Task: estimate the r2SCAN meta-GGA result for NaNCO (R3m) (+0.75% biaxial strain in the (0001) plane).
Answer: electron effective mass m* 0.63 mₑ

Task: estimate the r²SCAN+D3(BJ) result for rock-salt strontium selenide (Fm-3m, No. 225) (ε_[110] = -1.6%, uniaxial) (remark: doubtful).
Answer: electron effective mass m* 0.39 mₑ

Task: estimate the r2SCAN meta-GGA result for cubic Na<sub>2</sub>Te (sodium telluride) (Fm-3m, No. 225).
Answer: electron effective mass m* 0.24 mₑ

Q: What does LDA (VWN) give for B1 strontium telluride?
A: The electron effective mass m* is 0.34 mₑ.

Task: estimate the DFT (PBEsol) result for tetragonal BaCu<sub>2</sub>Se<sub>2</sub> (I4/mmm, No. 139) (-0.5% biaxial strain parallel to (001)).
Answer: electron effective mass m* 0.14 mₑ

Q: What does PBE+D4 give for rock-salt calcium sulfide (Fm-3m, No. 225)?
A: The electron effective mass m* is 0.42 mₑ.

Q: What does r2SCAN meta-GGA give for rock-salt cesium bromide?
A: The electron effective mass m* is 0.37 mₑ.

Q: What does GFN1-xTB (tight binding) give for wurtzite boron phosphide?
A: The electron effective mass m* is 0.55 mₑ.
Experimentally, BP (zincblende, F-43m) has an electron mass of 0.67 m_e (300 K).

Q: What does WC give for trigonal CaZn<sub>2</sub>As<sub>2</sub> (P-3m1, No. 164) (at 2 GPa)?
A: The electron effective mass m* is 0.23 mₑ.

Task: estimate the DFT (PBE) result for CdTe (cadmium telluride) (at 2 GPa).
Answer: electron effective mass m* 0.06 mₑ
Measurements on CdTe (zincblende, F-43m) at ambient pressure find an electron mass of 0.1 m_e (300 K).

Q: What does r2SCAN meta-GGA give for CaF2 (Fm-3m) (at 2 GPa)?
A: The electron effective mass m* is 0.56 mₑ.

Q: What does AM05 give for cubic ScCl<sub>3</sub> (scandium chloride) (Pm-3m, No. 221) (remark: doubtful)?
A: The electron effective mass m* is 0.77 mₑ.

Q: What does MS2 give for calcite CaCO3 (R-3c)?
A: The electron effective mass m* is 1.68 mₑ.

Task: estimate the DFT (PBE) result for calcite-type magnesium carbonate.
Answer: electron effective mass m* 1.19 mₑ

Q: What does r2SCAN meta-GGA give for hexagonal Li<sub>3</sub>As (lithium arsenide) (P6<sub>3</sub>/mmc, No. 194)?
A: The electron effective mass m* is 0.30 mₑ.

Q: What does WC give for B1 sodium bromide (-1% biaxial strain parallel to (110))?
A: The electron effective mass m* is 0.31 mₑ.